[r²SCAN] extra Mg atom in organosilicate glass (SiCOH) with one methyl group to each Si, in charge state +2, EF = (E_VBM + E_CBM)/2, averaged over the most favourable site per cell (remark: not checked against measurements; the glass is a bond-switching model): solution energy relative to bulk Mg = 0.88 eV, insertion energy relative to an isolated Mg atom = -0.83 eV
[r²SCAN+rVV10//rev-vdW-DF2] the reaction AlH3Cl* → AlH2Cl* + H* on Al-terminated γ-TiAl(110) (remark: the same calculation in rev-vdW-DF2 missed its lab check; a bond is so stretched that an adsorbate may be little more than its pieces; the slab's lower magnetic state isn't used): energy barrier for the surface reaction from the adsorbed initial state = 0.13 eV
[ωB97M-V/SMD//B3LYP-D4 with 12 explicit outer waters] aqueous-phase [RuO(O₂)(OH)₃]−, trigonal bipyramidal, triplet, ligand bound by 1 O; ligand, in any protonation state: peroxide (remark: a ligand is largely a radical, so the oxidation state is only formal): intrinsic atomic orbital charge summed over the explicit outer waters = -0.22 e
[LAK on r²SCAN geometries] amorphous In-Ga-Zn oxide (In:Ga:Zn = 1:3:2), O atom (bonded to 2 Ga and 1 Zn at 1.87 to 1.96 Å), defect-free, quenched sample 2 (remark: such values missed their lab check; a learned potential made the glass): ¹⁷O C_Q = 5.11 MHz
[one-shot HSE06 on r²SCAN+rVV10 orbitals and geometries] free-standing (001)-cut slab of Pbca TiO₂ (brookite) containing 6 layers of metal atoms, planes indexed in a 9.2 Å × 5.4 Å × 5.1 Å cell, peroxide-type O adatom coverage of 2 per 50 Å² cell on each face (remark: this method missed its lab check; the k-mesh can miss a band edge): ionisation potential from the bulk valence band maximum at the higher-vacuum-level face = 8.43 eV, ionization energy from the bulk VBM at the surface with the lower vacuum level = 8.35 eV
[DD-PBE0 on r²SCAN+rVV10 geometries] perovskite polymorph of SrTiO₃, (111) film coherently strained to SrIrO₃, space group Cc (remark: not checked against measurements): calculated band-gap energy = 3.50 eV
[r²SCAN+rVV10//rev-vdW-DF2] CH₃CNHCH(ads) → CH₃CNHC(ads) + H(ads) on the Rh(111) surface (remark: the same calculation in rev-vdW-DF2 missed its lab check; the slab's lower magnetic state isn't used): energy barrier for the surface reaction from the adsorbed initial state = 0.74 eV
[r²SCAN+rVV10] low-k organosilicate glass (SiCOH) with a 2:3 CH3:Si ratio (Si₂₇C₁₈O₄₅H₅₄ supercell), one triplet O2 molecule, guest stationary in the most stable position of one cell, its centre 2.36 Å from the nearest atom of the empty glass, nearest guest–host pair O–H at 2.52 Å (remark: the glass is a bond-switching model; the search can miss sites where the gas takes an electron or reacts): harmonic vibrational frequency of the guest's highest mode with the glass atoms frozen = 1640 cm⁻¹, 2nd highest harmonic frequency of the guest (host atoms fixed) = 130 cm⁻¹, guest harm. vib. freq. (3rd highest, glass fixed) = 110 cm⁻¹, guest harm. vib. freq. (4th highest, glass fixed) = 90 cm⁻¹, guest harm. vib. freq. (5th highest, glass fixed) = 70 cm⁻¹, guest harm. vib. freq. (6th highest, glass fixed) = 50 cm⁻¹
[RPBE//r²SCAN+rVV10] (0001) facet of LaF₃, reaction La(NMe2)2* + F* → La vacancy + LaF(NMe2)2(g) at a top La atom (originally bonded to 9 F), periodic surface cell, 1.33 nm² in area (remark: not checked against measurements; a state may be metastable): ΔE_des of the etch product = 1.57 eV
[r²SCAN+rVV10] GaMe3 adsorbed on bare monoclinic HfO2(-111), coverage 0.76 × 10¹⁴ cm⁻², molecular state (remark: not checked against measurements): electronic adsorption energy ΔE_ads, exothermic negative = -1.60 eV
[r²SCAN ΔSCF on HSE06 geometries] SiO₂-on-silicon system with (110) substrate orientation, O atom (bonded to 2 Si at 1.61 to 1.67 Å with an angle of 137°; 3.3 Å from the defect's centre; 0.4 Å into the amorphous SiO2 from the interface) at a Si dangling bond (backed by three Si, a centre of the Pb family) (charge -1; 0.6 Å into the Si from the interface) in a stack (remark: atoms' shifts narrowly missed their lab check; one small model of the interface): defect-induced shift in the O 1s binding energy of the same atom = -0.56 eV
[PBEsol + a Boltzmann size-effect model] rock salt TiC, single-crystalline, specularity parameter p = 0, average over crystal orientations (remark: not checked against measurements; its bulk resistivity comes from a calculation that missed its lab check): resistivity of a 5 nm wide square wire at 295 K = 59.2 μΩ-cm, resistivity of a 10 nm wide square wire at 295 K = 35.9 μΩ-cm, resistivity of a 20 nm wide square wire at 295 K = 23.9 μΩ-cm, resistivity of a 50 nm wide square wire at 295 K = 16.6 μΩ-cm
[transition-state theory on r²SCAN+rVV10] a-Si₃N₄ with 4.3 NH₂/nm² and 4.3 NH/nm², reaction [C11H19O2]* + RuO4 → [C11H19O2]O2RuO2* at a full inhibitor layer of 2,2,6,6-tetramethyl-3,5-heptanedione (enol) (bound by Hthd + NH2* → C11H19O2* + NH3; 1.7 per nm²), lateral cell area 1.16 nm², under 10 Pa of gas (remark: not checked against measurements; its edge-sharing tetrahedra may be unusually reactive; its electronic state is in doubt; one patch of a glass that a learned potential made; the slab has a lower form; with estimated vibrations): Arrhenius activation energy for reaction from the adsorbed state (250 °C) = 0.97 eV, log10 of the frequency factor for reaction of the adsorbed molecule in s⁻¹ at 250 °C = 11.1, log10 of the surface reaction rate constant relative to the adsorbed state, k in s⁻¹, T = 250 °C = 1.8, log10(forward TOF / s⁻¹) at 250 °C, without the back reaction = -5.2
[scalar-relativistic ωB97M-V] krypton–thallium neutral-atom pair in isolation, most stable electronic state found, E = 0 for the dissociated atoms (remark: not checked against measurements; lacks spin-orbit coupling, which matters here): energy relative to the separated atoms at R = 3 Å = 0.147 eV, energy relative to the separated atoms at R = 3.25 Å = 0.019 eV, energy relative to the separated atoms at R = 3.5 Å = -0.025 eV
[GGA-PBEsol] SiO₂(101) (α-cristobalite, 4.9 single silanols/nm²), band of the symmetric Si-C stretch of CH3 bonded to Si (mixed with the Si-N stretch of N bonded to two C and Si; one mode per cell) at the reacting site after the step O-H* + SiMe2(NMe2)2 → O-SiMe2(NMe2)* + HNMe2, computational cell 1.6 nm² in area (remark: such values missed their lab check in r2SCAN+rVV10; the product may have lower forms; less sure, as it couples to atoms that were held): harmonic normal-mode frequency = 567 cm⁻¹
[PBEsol ΔSCF on r²SCAN+rVV10 geometries] hydroxyl-terminated MgO(111) with 13.1 bridging OH groups per square nanometer, Mg atom (in HMgO; bonded to O, and to 3 O of the surface) of the adsorbed product of the step O-Mg(C5H5)* + H2O → O-Mg(OH)* + CpH (earlier: MgCp2 binds at O-H and loses Cp as CpH), coverage 1.09 × 10¹⁴ cm⁻² (remark: its lab check passed, but had no case like this; the product may have lower forms): Mg 2p3/2 chemical shift referenced to the substrate's own Mg 2p3/2 line = 0.89 eV